Computed values

Q: What does OFR2 give for Ga3AlP2SbAs (P1) (remark: doubtful: it includes the strain energy of another functional's geometry)?
A: The energy of mixing from Ga3AlP2Sb2 and Ga3AlP2As2 in the Pm structure is 11.37 meV/atom.